| Compound | Space group | Method | Lowest optical vibration at Γ [cm⁻¹] |
|---|---|---|---|
| cobalt blue (Al<sub>2</sub>CoO<sub>4</sub>) | - | r2SCAN+U | 205 |
| NbPuO<sub>4</sub> | C2/c | r²SCAN | -96 |